Calculated properties

KScTi2O6 (Amm2) was studied in HSE06, where its calculated band gap equals 4.03 eV.

Au3Ag2Cu2Al2 (P3m1) was studied in r²SCAN+D3(BJ), where its calculated band gap equals 0.00 eV.

Within HSE06, tetragonal BaO2 (I4/mmm) (+1% uniaxial strain along [100]) is found to have a calculated band gap of 3.72 eV.

BaSnZr2O6 (Pmm2) was studied in rSCAN, where its calculated band gap equals 3.23 eV.

NaMn7O7F (P3m1) was studied in PBE (remark: not the ground state), where its calculated band gap equals 0.00 eV.

Within WC, Ru2PtAg (P3m1) (biaxially strained by +3% in the (0001) plane) is found to have a calculated band gap of 0.00 eV.

Measurements on SrHfO3 (Pm-3m) find a band gap of 6.1 eV (cubic perovskite). cubic perovskite SrHfO3 was studied in PBE0@PBE, where its calculated band gap equals 6.22 eV.

Within HSE06@PBE, Cs2LiInCl6 (P4/mmm) (+3.6% uniaxial strain parallel to [110]) is found to have a calculated band gap of 2.25 eV.

TaNb3P4 (Cc) (Cc ordered phase, 50% dissimilar pairs) was studied in PBE+rVV10L, where its calculated band gap equals 0.00 eV.

Pb2SnTiO6 (Pmm2) (applied [100]–[010] shear of +4.5%) was studied in GW (G0W0 from PBEsol), where its calculated band gap equals 3.24 eV.

Sr2HfZrO6 (Pmna) was studied in PBEsol, where its calculated band gap equals 3.68 eV.

Within PBEsol, Rb2CuSbCl6 (P-3m1) (pressurized to 1.5 GPa) is found to have a calculated band gap of 1.76 eV.